DFT results

Compound & Symmetry & Case & Method & Density of states N(E) averaged over approximately EF ± 0.2 eV [states/eV per atom] \\
\hline
Pt & Fm-3m & (311) surface, 7.1 Å film & BEEF-vdW & 1.891 \\